Within SevenNet-l3i5 (machine-learned potential), BaCuLaMg$_2$ (space group P4/mmm) is found to have a lowest zone-center optical phonon frequency (negative if imaginary) of -72.66 1/cm.
Ga$_5$LuNi (space group P4/mmm) was studied in PBEsol, where its lowest zone-center optical phonon frequency (negative if imaginary) equals 88.40 1/cm.
Al$_3$Pt$_5$ (space group Cmmm) was studied in EAM (force field) (remark: doubtful: it relaxed to a cell whose proportions differ from the given one's by over 8%), where its lowest zone-center optical phonon frequency (negative if imaginary) equals 67.61 1/cm.
Within PBEsol, Cl$_3$CsLi$_2$ (space group P$\bar{4}$m2) is found to have a lowest zone-center optical phonon frequency (negative if imaginary) of 67.37 1/cm, an average high-frequency dielectric constant of 2.741, a mean long-wavelength refractive index of 1.656 and a signed birefringence (n$_ε$ − n$_ω$) of -0.007.
Within PET-OMat-S (machine-learned potential), Mn5Pd (space group P-3m1) is found to have a lowest zone-center optical phonon frequency (negative if imaginary) of 69.17 1/cm.
FeCo2Te4 (space group C2/m) was studied in PET-OMat-S (machine-learned potential), where its lowest zone-center optical phonon frequency (negative if imaginary) equals 77.92 1/cm.
Within PET-OMat-S (machine-learned potential), Al$_2$As$_3$Ga$_5$Sb$_4$ (space group R3m) is found to have a lowest zone-center optical phonon frequency (negative if imaginary) of 28.12 1/cm.
Ag$_3$MnTi$_4$ (space group P4/mmm) was studied in MACE-MPA-0 (machine-learned potential), where its lowest zone-center optical phonon frequency (negative if imaginary) equals 47.48 1/cm.
CdLi$_2$STe (space group P3m1) was studied in PBEsol, where its lowest zone-center optical phonon frequency (negative if imaginary) equals 81.97 1/cm.
AgCoSn$_2$ (space group P$\bar{3}$m1) was studied in PBEsol, where its lowest zone-center optical phonon frequency (negative if imaginary) equals 112.8 1/cm.
Co$_2$NiW (space group P4/mmm) was studied in SevenNet-0 (machine-learned potential), where its lowest zone-center optical phonon frequency (negative if imaginary) equals 123.2 1/cm.
Within HSE06, GeMg$_2$Ru$_4$Zr (space group P4/mmm) is found to have a lowest zone-center optical phonon frequency (negative if imaginary) of 106.2 1/cm.
GaIn$_2$N$_7$Sc$_4$ (space group I4mm) was studied in PET-OMAD-S (machine-learned potential), where its lowest zone-center optical phonon frequency (negative if imaginary) equals -99.21 1/cm.
LiO$_6$RuY$_2$ (space group C2/m) was studied in SevenNet-l3i5 (machine-learned potential), where its lowest zone-center optical phonon frequency (negative if imaginary) equals -44.03 1/cm.
Within PET-OMat-S (machine-learned potential), LiFeS2 (space group I-42d) is found to have a lowest zone-center optical phonon frequency (negative if imaginary) of 89.47 1/cm.
Within PBEsol, EuAuZn2Ge (space group I4mm) is found to have a lowest zone-center optical phonon frequency (negative if imaginary) of 63.04 1/cm.
Cr7Sn (space group Pm-3) was studied in MACE-MPA-0 (machine-learned potential), where its lowest zone-center optical phonon frequency (negative if imaginary) equals 100.5 1/cm.
Within PET-OMat-S (machine-learned potential), Ag$_2$In$_2$MgSr (space group P$\bar{3}$m1) is found to have a lowest zone-center optical phonon frequency (negative if imaginary) of 40.92 1/cm.
MoNb$_8$ (space group I4/mmm) was studied in GFN1-xTB (tight binding), where its lowest zone-center optical phonon frequency (negative if imaginary) equals 73.13 1/cm.
Within PET-OMat-S+D3(BJ) (machine-learned potential), ordered Cs$_{0.5}$K$_{0.5}$GeAs (space group P3m1) is found to have a lowest zone-center optical phonon frequency (negative if imaginary) of 45.10 1/cm.
Within LDA, CoRu$_3$TaTi$_3$ (space group P4mm) (remark: doubtful) is found to have a lowest zone-center optical phonon frequency (negative if imaginary) of 68.18 1/cm.
Nb$_3$Ta$_4$ (space group P6/mmm) was studied in HSE06, where its lowest zone-center optical phonon frequency (negative if imaginary) equals 82.20 1/cm.
Within MACE-MPA-0 (machine-learned potential), CV$_2$W (space group Cmcm) is found to have a lowest zone-center optical phonon frequency (negative if imaginary) of 77.46 1/cm.
ordered LuIn$_{0.5}$Ga$_{0.5}$CO (space group P3m1) was studied in SevenNet-0+D3(BJ) (machine-learned potential), where its lowest zone-center optical phonon frequency (negative if imaginary) equals 42.42 1/cm.